Computed values

According to PBEsol, Pb2SrB3P3O15 in C2 has a formation energy of -2.39 eV atom⁻¹. According to PET-OMat-S (machine-learned potential), Mo4W2TaTi in R-3m has a formation energy of -0.13 eV atom⁻¹. According to r²SCAN+D3(BJ), In6TeS2Se3 in P3m1 has a formation energy of -0.64 eV atom⁻¹. At the PBEsol level, K2AlF6 in P-3m1 shows a formation energy of -2.84 eV atom⁻¹.